First-principles data

Crystal & Space group & Method & Mass per unit volume [g/cc] & Energy above the lowest-energy combination of other phases [meV atom⁻¹] & Atomisation energy per atom [eV atom⁻¹] \\
\hline
ZnBe3Se4 & P-43m, #215 & DFT-r2SCAN & 4.57 & 25 & 3.76 \\